[r²SCAN] CsAlO2 (Cmce): formation energy = -2.8 eV/atom
[r²SCAN] α-Zn3P2 (P42/nmc): formation energy = -0.3 eV/atom [experimental value: formation enthalpy = -165.3 kJ/mol (298 K)]
[r²SCAN+rVV10] Cs2Cd5SnSe8 (C2/c, no. 15): formation energy = -0.9 eV/atom
[r²SCAN+rVV10] BaInSbF (P4/nmm): formation energy = -1.9 eV/atom
[r²SCAN+U] Ba2MoO4 (Immm, no. 71): formation energy = -2.7 eV/atom
[r²SCAN] aluminium sulphide (Pna21, no. 33): formation energy = -1.2 eV/atom [experimental value: Al2S3 (P61): formation enthalpy = -172.9 kcal/mol (298 K, combustion microbomb calorimetry)]
[r²SCAN+rVV10] KAl3SnP4 (R3m): formation energy = -0.6 eV/atom
[r²SCAN] BaGeSi (I41md, no. 109): formation energy = -0.5 eV/atom
[r²SCAN+rVV10] TlCuThTe3 (Cmcm): formation energy = -0.9 eV/atom
[r²SCAN+rVV10] half-Heusler MgAuSn (F-43m): formation energy = -0.5 eV/atom
[r²SCANh] BaWON2 (Pna21): formation energy = -1.5 eV/atom
[optB86b-vdW] GeS2F12 (Pnnm, no. 58): formation energy = -2.0 eV/atom
[r²SCAN+U] La3NdNi2Ti2O12 (P-1): formation energy = -3.2 eV/atom
[r²SCAN+rVV10] AlB2-type hafnium diboride: formation energy = -1.1 eV/atom [experimental value: formation enthalpy = -80 kcal/mol (298 K)]
[r²SCAN+rVV10] platinic sulfate (C2/m, no. 12): formation energy = -1.1 eV/atom
[rev-vdW-DF2] NaMoOBr2F3 (C2/m, no. 12): formation energy = -2.0 eV/atom
[r²SCAN] CsRh5S8 (C2/m, no. 12): formation energy = -0.7 eV/atom
[r²SCAN] BeIn6Te4 (P63mc, no. 186): formation energy = -0.1 eV/atom
[r²SCAN] TbReCo (Imma, no. 74): formation energy = -0.1 eV/atom
[r²SCAN] Mg3Pt3Ge4 (Im-3m, no. 229): formation energy = -0.5 eV/atom
[r²SCAN+U] MgNiTiO(PO4)2 (Pnma, no. 62): formation energy = -2.6 eV/atom
[r²SCAN] Be2PCl (Cc, no. 9): formation energy = -0.7 eV/atom
[r²SCAN] Mg6TiO8 (Fm-3m): formation energy = -3.0 eV/atom
[PBEsol] Ba2CeTcO6 (Fm-3m): formation energy = -2.7 eV/atom
[r²SCAN] ZrTi4Sn3O16 (Pc, no. 7): formation energy = -2.8 eV/atom
[r²SCAN+rVV10] Bi2GeS4 (R-3m, no. 166): formation energy = -0.3 eV/atom
[r²SCAN] Ba2GaPSe2 (Pnma, no. 62): formation energy = -1.6 eV/atom
[r²SCAN+U] AlRh3Ir8V12O48 (C2/m, no. 12): formation energy = -1.8 eV/atom
[r²SCAN] Ca2CuNiN2 (P42/mnm, no. 136): formation energy = -0.7 eV/atom
[r²SCAN+rVV10] full-Heusler Fe2TiGe (Fm-3m, no. 225): formation energy = -0.3 eV/atom
[r²SCAN+U] HfV2O7 (Pa-3): formation energy = -2.8 eV/atom
[r²SCAN] Li2Ti2CoIrSi2 (I-42d, no. 122): formation energy = -0.7 eV/atom